- InGaZnO4 (amorphous, low density, 4.75 g/cm³), O atom (bonded to 4 In; 3.76 Å from the defect) at an O vacancy (charge +2; the missing O was bonded to 1 In, 1 Ga and 1 Zn; nearest metals In at 2.3 Å, Zn at 2.4 Å, Ga at 2.7 Å, Zn at 2.9 Å and Zn at 3.5 Å): LAK on r2SCAN geometries (remark: such values missed their lab check; a learned potential made the glass; includes a lasting rearrangement of the glass; the sign means little, as η is near 1) ¹⁷O quadrupolar coupling constant C_Q -2.31 MHz